| compound | system | method | remark | result |
|---|---|---|---|---|
| (101) surface of α-cristobalite SiO₂ with a single-silanol density of 4.9 nm⁻² | Si atom (in C2H6NSi; bonded to H, N and C, and to O of the surface) of the adsorbed product of the step O-SiH(NMe2)2* → O-SiH(NMeCH2)* + HNMe2 (earlier: SiH(NMe2)3 binds at O-H and loses NMe2 as HNMe2), adsorbate coverage of 0.61 per nm² | r2SCAN ΔSCF on r2SCAN+rVV10 geometries | not checked against measurements; the product may have lower forms | core-level Si 2p3/2 binding-energy shift (relative to Si bonded to H and 3 N in gaseous SiH(NMe2)3) 1.38 eV; initial-state part of the Si 2p3/2 shift (relative to Si bonded to H and 3 N in gaseous SiH(NMe2)3) 1.78 eV; final-state (screening) part of the Si 2p3/2 shift (relative to Si bonded to H and 3 N in gaseous SiH(NMe2)3) -0.40 eV |
| amorphous Al₂O₃ surface with OH at an areal density of 7.2 nm⁻² | Si atom (in CH3Cl2Si; bonded to C and 2 Cl, and to O of the surface) of reacted SiMeCl3 (split into CH3Cl2Si (on O) and Cl (with no bond to the surface)), adsorbate coverage of 0.90 per nm² | r2SCAN ΔSCF on r2SCAN+rVV10 geometries | not checked against measurements; one small patch, and a learned potential made the glass; the surface is metastable, as it has a lower form; other products may be lower | core-level Si 2p3/2 binding-energy shift (relative to Si bonded to C and 3 Cl in gaseous SiMeCl3) -1.53 eV; initial-state part of the Si 2p3/2 shift (relative to Si bonded to C and 3 Cl in gaseous SiMeCl3) -0.90 eV; final-state (screening) part of the Si 2p3/2 shift (relative to Si bonded to C and 3 Cl in gaseous SiMeCl3) -0.63 eV |
| β-Si3N4(0001) with 6.0 OH and 6.0 NH per nm² | Si atom (in C3H9Si; bonded to 3 C, and to O of the surface) of the adsorbed product of the step O-H* + SiMe3(NMe2) → O-SiMe3* + HNMe2, coverage 0.67 per nm² | PBEsol ΔSCF on r2SCAN+rVV10 geometries | not checked against measurements; the surface is metastable, as it has a lower form; the product may have lower forms | core-level Si 2p3/2 binding-energy shift (relative to Si bonded to N and 3 C in gaseous SiMe3(NMe2)) 0.58 eV |
| bare AlN(10-10) | Si atom (in C4H13N2Si; bonded to H and 2 N, and to N of the surface) of reacted SiH(NMe2)3 (split into C4H13N2Si (on Al and N) and C2H6N (on Al)), coverage 1.08 per nm² | HSE06 ΔSCF on r2SCAN+rVV10 geometries | not checked against measurements; other products may be lower | core-level Si 2p3/2 binding-energy shift (relative to Si bonded to H and 3 N in gaseous SiH(NMe2)3) 0.23 eV |
| GaAs(110) with coadsorbed OH and H, one on each first-layer Ga and As atom, respectively | Si atom (in C3H9Si; bonded to 3 C, and to O of the surface) of the adsorbed product of the step O-H* + SiMe3(NMe2) → O-SiMe3* + HNMe2, adsorbate coverage of 0.74 per nm² | HSE06 ΔSCF on r2SCAN+rVV10 geometries | not checked against measurements; the surface is metastable, as it has a lower form; the product may have lower forms | core-level Si 2p3/2 binding-energy shift (relative to Si bonded to N and 3 C in gaseous SiMe3(NMe2)) -0.76 eV |
| clean a-InGaZnO₄ slab | Si atom (in H2ISi; bonded to 2 H and I, and to O of the surface) of reacted SiH2I2 (split into H2ISi (on O) and I (on Zn)), adsorbate coverage of 0.86 per nm² | HSE06 ΔSCF on r2SCAN+rVV10 geometries | not checked against measurements; one small patch, and a learned potential made the glass; other products may be lower | core-level Si 2p3/2 binding-energy shift (relative to Si bonded to 2 H and 2 I in gaseous SiH2I2) -0.66 eV |
| pristine molybdenum (110) substrate | Si atom (in C3H9Si; bonded to 3 C, and to 3 Mo of the surface) of the adsorbed product of the step SiMe3(NMe2) → SiMe3* + NMe2*, adsorbate coverage of 0.89 per nm² | RPBE ΔSCF on r2SCAN+rVV10 geometries | not checked against measurements; the product may have lower forms | core-level Si 2p3/2 binding-energy shift (relative to Si bonded to N and 3 C in gaseous SiMe3(NMe2), after adding the adsorbate-free surface's work function) -1.46 eV |
| pristine ruthenium (0001) substrate | Si atom (bonded to H and 3 C) of intact adsorbed SiHMe3, adsorbate coverage of 0.99 per nm² | RPBE ΔSCF on r2SCAN+rVV10 geometries | not checked against measurements; at best metastable, as a reacted form is lower | core-level Si 2p3/2 binding-energy shift (relative to Si bonded to H and 3 C in gaseous SiHMe3, after adding the adsorbate-free surface's work function) -0.90 eV |
| monoclinic HfO₂(001) hydroxylated to 7.6 bridged OH groups/nm² | Si atom (in C3H9Si; bonded to 3 C, and to O of the surface) of the adsorbed product of the step O-H* + SiMe3(NMe2) → O-SiMe3* + HNMe2, adsorbate coverage of 0.95 per nm² | HSE06 ΔSCF on r2SCAN+rVV10 geometries | not checked against measurements; the product may have lower forms | core-level Si 2p3/2 binding-energy shift (relative to Si bonded to N and 3 C in gaseous SiMe3(NMe2)) -0.24 eV |
| Ir(111) with a quarter monolayer of O adsorbed at fcc hollows in a (2×2) pattern | Si atom (in H4NSi3; bonded to H and N, and to O and Ir of the surface) of reacted trisilylamine (split into H4NSi3 (on Ir and O) and 5 × H (on Ir)), adsorbate coverage of 0.98 per nm² | RPBE ΔSCF on r2SCAN+rVV10 geometries | not checked against measurements; other products may be lower | core-level Si 2p3/2 binding-energy shift (relative to Si bonded to 3 H and N in gaseous SiH3(NSi2H6), after adding the adsorbate-free surface's work function) -1.23 eV |
| Si(100)-(2×1) slab with one NH₂ at the same end of every dimer in a row and one H at the opposite end | Si atom (bonded to 2 H and 2 Cl, and to N of the surface) of intact adsorbed SiH2Cl2, adsorbate coverage of 0.85 per nm² | HSE06 ΔSCF on r2SCAN+rVV10 geometries | not checked against measurements; at best metastable, as a reacted form is lower | core-level Si 2p3/2 binding-energy shift (relative to Si bonded to 2 H and 2 Cl in gaseous SiH2Cl2) -2.79 eV |
| pristine rhodium (111) substrate | Si atom (bonded to N and 3 C) of intact adsorbed SiMe3(NMe2), adsorbate coverage of 1.01 per nm² | r2SCAN ΔSCF on r2SCAN+rVV10 geometries | not checked against measurements; the hole is probably overscreened in this small cell | core-level Si 2p3/2 binding-energy shift (relative to Si bonded to N and 3 C in gaseous SiMe3(NMe2), after adding the adsorbate-free surface's work function) 0.31 eV; final-state (screening) part of the Si 2p3/2 shift (relative to Si bonded to N and 3 C in gaseous SiMe3(NMe2), after adding the adsorbate-free surface's work function) -1.77 eV |